Crystal, Symmetry, Case, Theory, Result, expt.
IrPTe, P213, -, r2SCAN+D4, volume 18.4 Å³/atom, -
calcium manganese oxide CaMn2O4, C2221, -, r2SCAN+U+rVV10, largest atomic moment 3.31 μB; magnetisation 0.00 T; lead of parallel spins over the best other order -10.6 meV per magnetic atom, "CaMn2O4 (orthorhombic, Pbcm): ordered moment = 3.6 μB (for Mn, 4.2 K)"
CaScPd6Ge, P21/m, -, DFT-r2SCAN, computed band gap 0.00 eV, -
KEuPt2P2, P-3m1, -, DFT-r2SCAN, volume 22.4 Å³/atom, -
SrBiO2I, Cmcm, -, DFT-PBE, density 6.30 g/cm³; energy above competing phases -115 meV/atom; cohesive energy 4.17 eV/atom, -
potassium vanadium hydride K2VH7, P3m1, -, the learned potential PET-OMATPES, "height above the crystal of the lowest other structure found, in a learned potential at its own relaxed structures -138 meV per atom", -
rubidium copper vanadium selenide Rb2CuVSe4, Fddd, -, r2SCAN+rVV10, density 4.35 g/cm³; energy above competing phases -18 meV/atom; cohesive energy 3.76 eV/atom, -
Ir2VGa, Fm-3m, -, DFT-r2SCAN, density 14.97 g/cm³; energy above competing phases 103 meV/atom; cohesive energy 5.90 eV/atom; states at Fermi level 0.54 per eV per atom, -
tungsten beryllium boride WBeB, P4/nmm, -, DFT-PBE, volume 9.5 Å³/atom, -
BeGa2Te4, I-4, -, DFT-r2SCAN, energy of formation -0.43 eV/atom, -
Ca(OH)2, Pna21, -, r2SCAN+D3, density 2.38 g/cm³; energy above competing phases 37 meV/atom, "Ca(OH)2 (portlandite, P-3m1): density = 2.241 g/cm³ (calculated from X-ray cell)"
sodium nickel phosphide Na2NiP, P4/nmm, -, DFT-r2SCAN, computed band gap 0.00 eV, -
lithium lutetium fluoride LiLuF4, P4/nbm, -, DFT-r2SCAN, net moment 0.00 μB/atom, -
sodium barium nitride NaBa2N, P63/mmc, -, DFT-r2SCAN, computed band gap 0.00 eV, -
BaSr2BN3, P4/mmm, -, DFT-r2SCAN, computed least direct gap 0.49 eV, -
sodium carbide NaC6, P63/mmc, -, r2SCAN+rVV10, energy of formation 0.02 eV/atom, -
lutetium nickel germanide LuNi3Ge2, P6/mmm, -, DFT-PBE, net moment 0.00 μB/atom, -
cesium indium telluride CsInTe2, C2/c, -, DFT-r2SCAN, net moment 0.00 μB/atom, -
HgAu2S2, I-42d, -, r2SCAN+rVV10, energy of formation -0.09 eV/atom, -
Lu-Ag-Al compound LuAg2Al, Fm-3m, -, DFT-r2SCAN, shear modulus 26 GPa; Young's modulus 71 GPa, -
iron boride Fe3B, P6322, -, DFT-r2SCAN, net moment 1.86 μB/atom, -
potassium mercury palladium fluoride K2HgPdF6, Fm-3m, -, DFT-r2SCAN, density 4.88 g/cm³; energy above competing phases 52 meV/atom; cohesive energy 3.26 eV/atom, -
1T-LiTiS2, P-3m1, no spin, DFT-r2SCAN, density 3.11 g/cm³; cohesive energy 4.67 eV/atom; states at Fermi level 0.55 per eV per atom, -
Ra3BiO3Br3, R3m, -, DFT-HSE06, computed least direct gap 5.18 eV; computed band gap with spin-orbit coupling 4.96 eV, -